At the PBEsol level, a substitutional Cu impurity at the Zr site in orthorhombic HfZrO4 (Cmmm, no. 65) (1 in 4) (remark: doubtful) shows a net spin magnetisation per cell of 0.386 Bohr magnetons and a largest single-site spin moment (m_max) of 0.141 Bohr magnetons. At the r2SCAN level, the (11-20) face of trigonal GaAlP2 (P3m1, no. 156) (3.9 Å film) (remark: doubtful: it includes the strain energy of another functional's geometry) shows a surface energy of 0.73 J m-2. According to PBE, Rb2PtCl3Br3 (R3m) has an incompressibility of 10 GPa. According to HSE06@PBE, the (010) face of orthorhombic Sr3As4 (Fdd2, no. 43) (8.9 Å film) has a calculated band gap of 1.22 eV.